Computed values

crystal; space group; case; theory; remark; result
Al6Re; Cmcm; interstitial C next to a vacancy of Re; r2SCAN meta-GGA; "not checked against measurements; a host atom left its site as it relaxed; may depend on the cell's size"; "defect formation energy relative to the lowest-energy C site at the Al-rich limit where a native defect becomes spontaneous 0.00 eV; defect formation energy relative to the lowest-energy C site at the Re-rich limit where a native defect becomes spontaneous 1.72 eV; formation energy above that of the most favorable C site, for chemical potentials at the middle of their allowed range 0.38 eV"
Cu₃Al; Pmmn; vacancy–carbon defect pair (V_Al–Cᵢ), with the a axis shorter than b; r2SCAN meta-GGA; "not checked against measurements; a lower pair with a displaced host atom isn't counted; only metastable, as the same atoms are lower as a pair"; "defect formation energy relative to the lowest-energy C site at the Cu-rich limit where a native defect becomes spontaneous 1.18 eV; defect formation energy relative to the lowest-energy C site at the Al-rich limit where a native defect becomes spontaneous 1.74 eV; formation energy above that of the most favorable C site, for chemical potentials at the middle of their allowed range 1.46 eV"